Computed values

Within HSE03, Sn2S3Te (space group R-3m) (-1% uniaxial strain along [11-20]) (remark: doubtful: the step to a band edge, which was taken from another method's bands, may not hold here) is found to have a computed band gap of 0.38 eV.